Computed values

Q: What does RPBE give for diffusion of the substitutional Mn–V_Ru complex along the [1-10]-axis Σ3 (112) symmetric tilt grain boundary of RuAl (CsCl type) (remark: not checked against measurements)?
A: The segregation energy of the defect from the RuAl lattice interior (negative = trapped at the boundary) is -0.33 eV.